triclinic Na₃FePd₂O₆ in #2 by r2SCAN+U => formation energy per atom -1.3 eV/atom
Ti2NbCu in P4/mmm by DFT-r2SCAN => formation energy per atom 0.0 eV/atom
hexagonal Ni₅Ge₂ in #185 by DFT-r2SCAN => formation energy per atom -0.2 eV/atom
monoclinic C₃H₇O₅P in #14 by r2SCAN+rVV10 => formation energy per atom -1.0 eV/atom
trigonal LaScNi₂P₂ in #164 by DFT-r2SCAN => formation energy per atom -1.3 eV/atom
monoclinic Na₃Cr₂VTe₆ in #12 by r2SCAN+rVV10 => formation energy per atom -0.7 eV/atom
trigonal Cs₃LiSc₂Cl₉ in #164 by r2SCAN+rVV10 => formation energy per atom -2.4 eV/atom
orthorhombic YHfZn₄ in #47 by DFT-r2SCAN => formation energy per atom -0.3 eV/atom
hexagonal Yb₄Mg₃H₁₄ in #189 by DFT-r2SCAN => formation energy per atom -0.5 eV/atom
cubic Nb₆PtGe in #200 by DFT-r2SCAN => formation energy per atom -0.4 eV/atom
C8H18BrLiN2O4 in Fdd2 by r2SCAN+rVV10 => formation energy per atom -0.5 eV/atom
monoclinic C₁₂H₈B₂Br₂O₂ in #14 by r2SCAN+rVV10 => formation energy per atom -0.2 eV/atom
rhombohedral HgSnF₆ in #148 by DFT-r2SCAN => formation energy per atom -2.3 eV/atom
ThCr2Si2-type SrCo₂P₂ in #139 by DFT-r2SCAN => formation energy per atom -0.8 eV/atom
monoclinic Rb₂SiTeSe₂ in #12 by r2SCAN+rVV10 => formation energy per atom -1.0 eV/atom
La3Fe in P-1 by DFT-r2SCAN => formation energy per atom 0.2 eV/atom